Within DFT (r2SCAN), an O atom (bonded to 4 In; 2.81 Å from the defect) at an O vacancy (charge 0; the missing O was bonded to 2 In and 1 Zn; nearest metals Zn at 1.6 Å, In at 1.9 Å, In at 1.9 Å, Ga at 3.3 Å and Zn at 3.6 Å) in a-InGaZnO₄ model prepared by cooling at 3 K/ps (remark: such values missed their lab check; a learned potential made the glass) is found to have a quadrupole coupling C_Q of ¹⁷O of 3.22 MHz and a field-gradient asymmetry η of 0.12.